DFT results

## the gas-phase ligand exchange Al(CH3CH(CH3)O)(CH3)2 + SiH3N(CH3)2 → Al(CH3CH(CH3)O)(N(CH3)2)(CH3) + SiH3CH3
transition-state theory with Eckart tunneling on r²SCAN-D4//ωB97X-D3(BJ) results
remark: not checked against measurements
log10 of the rate constant in cm³ molecule⁻¹ s⁻¹ (100 °C, high-pressure limit): -19.1
log10 of the rate constant in cm³ molecule⁻¹ s⁻¹ (200 °C, high-pressure limit): -18.8
log10 of the rate constant in cm³ molecule⁻¹ s⁻¹ (300 °C, high-pressure limit): -18.6
log10 of the rate constant in cm³ molecule⁻¹ s⁻¹ (400 °C, high-pressure limit): -18.4

## gas-phase conversion of AlCl3 to Al(SiCl3)Cl2 via silylation by SiHCl3 with release of HCl
transition-state theory with Eckart tunneling on PW6B95-D3(BJ)//ωB97X-D3(BJ) results
remark: not checked against measurements
log10 of the rate constant in cm³ molecule⁻¹ s⁻¹ (100 °C, high-pressure limit): -36.0
log10 of the rate constant in cm³ molecule⁻¹ s⁻¹ (200 °C, high-pressure limit): -31.4
log10 of the rate constant in cm³ molecule⁻¹ s⁻¹ (300 °C, high-pressure limit): -28.5
log10 of the rate constant in cm³ molecule⁻¹ s⁻¹ (400 °C, high-pressure limit): -26.4

## gas-phase ligand-exchange reaction SiH2Cl2 + AlH3 → SiH3Cl + AlH2Cl
transition-state theory with Eckart tunneling on r²SCAN-D4//ωB97X-D3(BJ) results
remark: not checked against measurements; overstated, as the saddle lies below the reactants
log10 of the rate constant in cm³ molecule⁻¹ s⁻¹ (100 °C, high-pressure limit): -12.1
log10 of the rate constant in cm³ molecule⁻¹ s⁻¹ (200 °C, high-pressure limit): -12.3
log10 of the rate constant in cm³ molecule⁻¹ s⁻¹ (300 °C, high-pressure limit): -12.4
log10 of the rate constant in cm³ molecule⁻¹ s⁻¹ (400 °C, high-pressure limit): -12.5

## the gas-phase insertion SiF4 + SiCl2 → SiCl2FSiF3
transition-state theory with Eckart tunneling on CCSD(T)//ωB97X-D3(BJ) results
remark: the same calculation in ωB97M-V missed its lab check on rates; may be far slower at low pressure
log10 of the rate constant in cm³ molecule⁻¹ s⁻¹ (100 °C, high-pressure limit): -26.8
log10 of the rate constant in cm³ molecule⁻¹ s⁻¹ (200 °C, high-pressure limit): -24.1
log10 of the rate constant in cm³ molecule⁻¹ s⁻¹ (300 °C, high-pressure limit): -22.3
log10 of the rate constant in cm³ molecule⁻¹ s⁻¹ (400 °C, high-pressure limit): -21.0

## the gas-phase silylation SiH(N(CH3)2)3 + SiH4 → CH3N(CH3)Si(N(CH3)2)(SiH3)N(CH3)CH3 + H2
transition-state theory with Eckart tunneling on PW6B95-D3(BJ)//ωB97X-D3(BJ) results
remark: not checked against measurements
log10 of the rate constant in cm³ molecule⁻¹ s⁻¹ (100 °C, high-pressure limit): -50.7
log10 of the rate constant in cm³ molecule⁻¹ s⁻¹ (200 °C, high-pressure limit): -43.1
log10 of the rate constant in cm³ molecule⁻¹ s⁻¹ (300 °C, high-pressure limit): -38.0
log10 of the rate constant in cm³ molecule⁻¹ s⁻¹ (400 °C, high-pressure limit): -34.3

## gas-phase ligand-exchange reaction RuCl2(CO)3 + BH3 → RuHCl(CO)3 + BH2Cl
transition-state theory with Eckart tunneling on r²SCAN-D4//ωB97X-D3(BJ) results
remark: not checked against measurements; in ωB97M-V at 300 °C it's limited by collisions, so only an upper bound; overstated, as the saddle lies below the reactants
log10 of the rate constant in cm³ molecule⁻¹ s⁻¹ (100 °C, high-pressure limit): -9.2
log10 of the rate constant in cm³ molecule⁻¹ s⁻¹ (200 °C, high-pressure limit): -9.2
log10 of the rate constant in cm³ molecule⁻¹ s⁻¹ (300 °C, high-pressure limit): -9.1
log10 of the rate constant in cm³ molecule⁻¹ s⁻¹ (400 °C, high-pressure limit): -9.1

## the gas-phase oxidative addition Pt(CH3)2(cod) + CH3OH → PtH(CH3O)(CH3)2(cod), cod: 1,5-cyclooctadiene
transition-state theory with Eckart tunneling on ωB97M-V//ωB97X-D3(BJ) results
remark: this method missed its lab check on rates; part of the path wasn't followed, so the barrier may be higher; may be far slower at low pressure
log10 of the rate constant in cm³ molecule⁻¹ s⁻¹ (100 °C, high-pressure limit): -40.5
log10 of the rate constant in cm³ molecule⁻¹ s⁻¹ (200 °C, high-pressure limit): -34.9
log10 of the rate constant in cm³ molecule⁻¹ s⁻¹ (300 °C, high-pressure limit): -31.2
log10 of the rate constant in cm³ molecule⁻¹ s⁻¹ (400 °C, high-pressure limit): -28.6

## gas-phase protolysis Ir(MeCp)(cod) + HI → Ir(cod)I + MeCpH, MeCpH: 1-methylcyclopentadiene, cod: 1,5-cyclooctadiene
transition-state theory with Eckart tunneling on PW6B95-D3(BJ)//ωB97X-D3(BJ) results
remark: the same calculation in ωB97M-V missed its lab check on rates
log10 of the rate constant in cm³ molecule⁻¹ s⁻¹ (100 °C, high-pressure limit): -22.2
log10 of the rate constant in cm³ molecule⁻¹ s⁻¹ (200 °C, high-pressure limit): -20.5
log10 of the rate constant in cm³ molecule⁻¹ s⁻¹ (300 °C, high-pressure limit): -19.4
log10 of the rate constant in cm³ molecule⁻¹ s⁻¹ (400 °C, high-pressure limit): -18.6

## the gas-phase abstraction HfI4 + CH3 → HfI3 + CH3I
transition-state theory with Eckart tunneling on ωB97M-V//ωB97X-D3(BJ) results
remark: not checked against measurements; in ωB97M-V at 300 °C it's limited by the products' separation, so only an upper bound; part of the path wasn't followed, so the barrier may be higher; strong spin-orbit coupling is left out
log10 of the rate constant in cm³ molecule⁻¹ s⁻¹ (100 °C, high-pressure limit): -22.9
log10 of the rate constant in cm³ molecule⁻¹ s⁻¹ (200 °C, high-pressure limit): -19.7
log10 of the rate constant in cm³ molecule⁻¹ s⁻¹ (300 °C, high-pressure limit): -17.9
log10 of the rate constant in cm³ molecule⁻¹ s⁻¹ (400 °C, high-pressure limit): -16.8

## gas-phase ligand exchange Pt(MeCp)(CH3)3 + AlH(CH3)2 → PtH(MeCp)(CH3)2 + Al(CH3)3
transition-state theory with Eckart tunneling on ωB97M-V//ωB97X-D3(BJ) results
remark: not checked against measurements
log10 of the rate constant in cm³ molecule⁻¹ s⁻¹ (100 °C, high-pressure limit): -21.9
log10 of the rate constant in cm³ molecule⁻¹ s⁻¹ (200 °C, high-pressure limit): -20.7
log10 of the rate constant in cm³ molecule⁻¹ s⁻¹ (300 °C, high-pressure limit): -19.9
log10 of the rate constant in cm³ molecule⁻¹ s⁻¹ (400 °C, high-pressure limit): -19.3

## protolytic elimination of H2 from SiH(CH3)3 + N2H4 to form Si(CH3)3(NHNH2) in the gas phase
transition-state theory with Eckart tunneling on CCSD(T)//ωB97X-D3(BJ) results
remark: the same calculation in ωB97M-V missed its lab check on rates
log10 of the rate constant in cm³ molecule⁻¹ s⁻¹ (100 °C, high-pressure limit): -38.1
log10 of the rate constant in cm³ molecule⁻¹ s⁻¹ (200 °C, high-pressure limit): -33.1
log10 of the rate constant in cm³ molecule⁻¹ s⁻¹ (300 °C, high-pressure limit): -29.7
log10 of the rate constant in cm³ molecule⁻¹ s⁻¹ (400 °C, high-pressure limit): -27.4

## protolytic elimination of HF from MoF5 + HCl to form MoClF4 in the gas phase
transition-state theory with Eckart tunneling on PW6B95-D3(BJ)//ωB97X-D3(BJ) results
remark: the same calculation in ωB97M-V missed its lab check on rates
log10 of the rate constant in cm³ molecule⁻¹ s⁻¹ (100 °C, high-pressure limit): -14.6
log10 of the rate constant in cm³ molecule⁻¹ s⁻¹ (200 °C, high-pressure limit): -14.4
log10 of the rate constant in cm³ molecule⁻¹ s⁻¹ (300 °C, high-pressure limit): -14.2
log10 of the rate constant in cm³ molecule⁻¹ s⁻¹ (400 °C, high-pressure limit): -14.0

## the gas-phase ligand exchange AlCl3 + Si2H6 → AlHCl2 + SiH3SiH2Cl
transition-state theory with Eckart tunneling on PBE0-D3(BJ)//ωB97X-D3(BJ) results
remark: not checked against measurements
log10 of the rate constant in cm³ molecule⁻¹ s⁻¹ (100 °C, high-pressure limit): -21.5
log10 of the rate constant in cm³ molecule⁻¹ s⁻¹ (200 °C, high-pressure limit): -20.0
log10 of the rate constant in cm³ molecule⁻¹ s⁻¹ (300 °C, high-pressure limit): -18.9
log10 of the rate constant in cm³ molecule⁻¹ s⁻¹ (400 °C, high-pressure limit): -18.2

## protolytic elimination of H2 from SiH2I2 + CH3OH to form SiHI2OCH3 in the gas phase
transition-state theory with Eckart tunneling on PW6B95-D3(BJ)//ωB97X-D3(BJ) results
remark: the same calculation in ωB97M-V missed its lab check on rates
log10 of the rate constant in cm³ molecule⁻¹ s⁻¹ (100 °C, high-pressure limit): -29.9
log10 of the rate constant in cm³ molecule⁻¹ s⁻¹ (200 °C, high-pressure limit): -26.7
log10 of the rate constant in cm³ molecule⁻¹ s⁻¹ (300 °C, high-pressure limit): -24.6
log10 of the rate constant in cm³ molecule⁻¹ s⁻¹ (400 °C, high-pressure limit): -23.0

## addition MoO2Br2(g) + BH3(g) → MoH(O)(BH2O)Br2(g)
transition-state theory with Eckart tunneling on ωB97M-V//ωB97X-D3(BJ) results
remark: not checked against measurements; in ωB97M-V at 300 °C it's limited by collisions, so only an upper bound; overstated, as the saddle lies below the reactants; may be far slower at low pressure
log10 of the rate constant in cm³ molecule⁻¹ s⁻¹ (100 °C, high-pressure limit): -9.2
log10 of the rate constant in cm³ molecule⁻¹ s⁻¹ (200 °C, high-pressure limit): -9.2
log10 of the rate constant in cm³ molecule⁻¹ s⁻¹ (300 °C, high-pressure limit): -9.2
log10 of the rate constant in cm³ molecule⁻¹ s⁻¹ (400 °C, high-pressure limit): -9.3

## the gas-phase ligand exchange WOF4 + Al(CH3)3 → WO(CH3)F3 + Al(CH3)2F
transition-state theory with Eckart tunneling on PBE0-D3(BJ)//ωB97X-D3(BJ) results
remark: not checked against measurements; overstated, as the saddle lies below the reactants
log10 of the rate constant in cm³ molecule⁻¹ s⁻¹ (100 °C, high-pressure limit): -10.6
log10 of the rate constant in cm³ molecule⁻¹ s⁻¹ (200 °C, high-pressure limit): -11.5
log10 of the rate constant in cm³ molecule⁻¹ s⁻¹ (300 °C, high-pressure limit): -12.1
log10 of the rate constant in cm³ molecule⁻¹ s⁻¹ (400 °C, high-pressure limit): -12.4

## bimolecular gas-phase abstraction step CH3 + MoCl4 → CH3Cl + MoCl3
transition-state theory with Eckart tunneling on ωB97M-V//ωB97X-D3(BJ) results
remark: not checked against measurements
log10 of the rate constant in cm³ molecule⁻¹ s⁻¹ (100 °C, high-pressure limit): -18.0
log10 of the rate constant in cm³ molecule⁻¹ s⁻¹ (200 °C, high-pressure limit): -16.8
log10 of the rate constant in cm³ molecule⁻¹ s⁻¹ (300 °C, high-pressure limit): -16.0
log10 of the rate constant in cm³ molecule⁻¹ s⁻¹ (400 °C, high-pressure limit): -15.5

## RuCl2(CO)2 + Si2H6 → Ru(SiH3)2Cl2(CO)2 (gas phase, oxidative addition)
transition-state theory with Eckart tunneling on PBE0-D3(BJ)//ωB97X-D3(BJ) results
remark: the same calculation in ωB97M-V missed its lab check on rates; needs a change of spin, so may be far slower; may be far slower at low pressure; a path in another spin may be far faster
log10 of the rate constant in cm³ molecule⁻¹ s⁻¹ (100 °C, triplet path, high-pressure limit): -23.0
log10 of the rate constant in cm³ molecule⁻¹ s⁻¹ (200 °C, triplet path, high-pressure limit): -21.1
log10 of the rate constant in cm³ molecule⁻¹ s⁻¹ (300 °C, triplet path, high-pressure limit): -19.8
log10 of the rate constant in cm³ molecule⁻¹ s⁻¹ (400 °C, triplet path, high-pressure limit): -18.9

## reaction Ti(N(CH3)2)4(g) + Si2H6(g) → Ti(N(CH3)2)3(SiH3)(g) + SiH3N(CH3)2(g)
transition-state theory with Eckart tunneling on PW6B95-D3(BJ)//ωB97X-D3(BJ) results
remark: not checked against measurements; part of the path wasn't followed, so the barrier may be higher
log10 of the rate constant in cm³ molecule⁻¹ s⁻¹ (100 °C, high-pressure limit): -26.2
log10 of the rate constant in cm³ molecule⁻¹ s⁻¹ (200 °C, high-pressure limit): -24.1
log10 of the rate constant in cm³ molecule⁻¹ s⁻¹ (300 °C, high-pressure limit): -22.7
log10 of the rate constant in cm³ molecule⁻¹ s⁻¹ (400 °C, high-pressure limit): -21.7

## the gas-phase protolysis NbBr5 + N2H4 → Nb(NH2NH)Br4 + HBr
transition-state theory with Eckart tunneling on PBE0-D3(BJ)//ωB97X-D3(BJ) results
remark: the same calculation in ωB97M-V missed its lab check on rates; overstated, as the saddle lies below the reactants
log10 of the rate constant in cm³ molecule⁻¹ s⁻¹ (100 °C, high-pressure limit): -10.5
log10 of the rate constant in cm³ molecule⁻¹ s⁻¹ (200 °C, high-pressure limit): -11.6
log10 of the rate constant in cm³ molecule⁻¹ s⁻¹ (300 °C, high-pressure limit): -12.3
log10 of the rate constant in cm³ molecule⁻¹ s⁻¹ (400 °C, high-pressure limit): -12.7

## gas-phase ligand-exchange reaction SnCl4 + BH3 → SnHCl3 + BH2Cl
transition-state theory with Eckart tunneling on ωB97M-V//ωB97X-D3(BJ) results
remark: not checked against measurements; overstated, as the saddle lies below the reactants
log10 of the rate constant in cm³ molecule⁻¹ s⁻¹ (100 °C, high-pressure limit): -13.9
log10 of the rate constant in cm³ molecule⁻¹ s⁻¹ (200 °C, high-pressure limit): -13.6
log10 of the rate constant in cm³ molecule⁻¹ s⁻¹ (300 °C, high-pressure limit): -13.4
log10 of the rate constant in cm³ molecule⁻¹ s⁻¹ (400 °C, high-pressure limit): -13.3

## the gas-phase reaction HF + Si(OH)3(Si(OH)3) → SiH(OH)3 + SiF(OH)3, second reactant: a molecular model of an oxygen vacancy, which is an Si-Si bond; surface modeled: silica
transition-state theory with Eckart tunneling on ωB97M-V//ωB97X-D3(BJ) results
remark: not checked against measurements
log10 of the rate constant in cm³ molecule⁻¹ s⁻¹ (100 °C, high-pressure limit): -28.0
log10 of the rate constant in cm³ molecule⁻¹ s⁻¹ (200 °C, high-pressure limit): -25.0
log10 of the rate constant in cm³ molecule⁻¹ s⁻¹ (300 °C, high-pressure limit): -23.0
log10 of the rate constant in cm³ molecule⁻¹ s⁻¹ (400 °C, high-pressure limit): -21.6

## gas-phase conversion of SiBr4 to SiH3SiBr3 via silylation by Si2H6 with release of SiH3Br
transition-state theory with Eckart tunneling on PBE0-D3(BJ)//ωB97X-D3(BJ) results
remark: not checked against measurements
log10 of the rate constant in cm³ molecule⁻¹ s⁻¹ (100 °C, high-pressure limit): -46.8
log10 of the rate constant in cm³ molecule⁻¹ s⁻¹ (200 °C, high-pressure limit): -39.8
log10 of the rate constant in cm³ molecule⁻¹ s⁻¹ (300 °C, high-pressure limit): -35.3
log10 of the rate constant in cm³ molecule⁻¹ s⁻¹ (400 °C, high-pressure limit): -32.1

## gas-phase reaction SiCl(CH3)3 + Si(NH2)(OSiH3)3 → Si(CH3)3(NHSi(OSiH3)3) + HCl, second reactant: a molecular model of an amino group on oxide; surface modeled: silicon oxynitride
transition-state theory with Eckart tunneling on PW6B95-D3(BJ)//ωB97X-D3(BJ) results
remark: not checked against measurements
log10 of the rate constant in cm³ molecule⁻¹ s⁻¹ (100 °C, high-pressure limit): -28.0
log10 of the rate constant in cm³ molecule⁻¹ s⁻¹ (200 °C, high-pressure limit): -25.8
log10 of the rate constant in cm³ molecule⁻¹ s⁻¹ (300 °C, high-pressure limit): -24.4
log10 of the rate constant in cm³ molecule⁻¹ s⁻¹ (400 °C, high-pressure limit): -23.3